Al₂In₂As₃P (space group R3m) | SevenNet-0 (machine-learned potential) | volume 26 Å³/atom
murdochite-type MnNi₆O₈ | r²SCAN (remark: not the ground state) | largest spin moment on one atom 2.534 μB
AlGaIn₂Sb₄ (space group P3m1), (11-20) plane strained biaxially by -3.6% | TPSS | density of states within about 0.2 eV of the Fermi level 0.028 states/eV per atom
CdNiMn₂Sb₂ (space group R3m), -3% biaxial strain in (10-10), no Poisson relaxation | PBEsol (remark: doubtful) | energy relative to the unstrained cell 17.40 meV/atom
Al₂NiRu (space group P4/mmm), (110) plane strained biaxially by -1% | PET-MAD-S 1.6 (machine-learned potential) | volume 12 Å³/atom
ordered Sc₀.₅Al₀.₅N (space group P4/mmm), (110) plane strained biaxially by +1.6% | LDA | volume 10 Å³/atom
ZrS₂, sheet, +1.2% in-plane uniaxial strain perpendicular to the shortest lattice vector | LDA | lowest optical phonon at the zone centre (negative if imaginary) 158.0 cm⁻¹
CuCo₃WTa (space group R3m) | PBE | volume 13 Å³/atom
ordered Cd₀.₆Zn₀.₄S (space group R3m), uniaxial strain ∥ [11-20]: +2%, transverse dimensions constant | PBE | calculated band gap 1.1 eV
ZnFeCo4S8 (space group F-43m) | PBE | density of states within about 0.4 eV of the Fermi level 0.467 states/eV per atom | spin polarisation near the Fermi level -37.38 % | largest spin moment on one atom 2.805 μB
alpha-LiGaO2 (space group R-3m) | PW91 | calculated band gap 3.7 eV; vs lab value: LiGaO2 (Pna21): band gap 5.2 eV
wurtzite GaN (space group P63mc), +3% biaxial strain in the (0001) plane | HSE06@PBE | calculated smallest direct gap 2.768 eV; vs lab value: unstrained GaN (2H, P63mc): band gap 3.4 eV
NaInO (space group P4/mmm), +2.4% biaxial strain in (001), no Poisson relaxation | PBEsol | density of states within about 0.2 eV of the Fermi level 0.227 states/eV per atom | mean Fermi velocity 5.324 10⁵ m/s | energy relative to the unstrained cell 5.288 meV/atom | mean in-plane stress, positive in tension 2.077 GPa
OsHfSi (space group P-62m) | revTPSS | density of states within about 0.2 eV of the Fermi level 0.429 states/eV per atom
WTiSi₄ (space group Amm2), uniaxial strain ∥ [001]: -3.6% | r²SCAN | longest distance from Ti to its first shell of neighbours 2.654 Å | mean transverse strain 0.917 %
InB₃N₄ (space group C2/m) | r²SCAN | density of states within about 0.4 eV of the Fermi level 0.096 states/eV per atom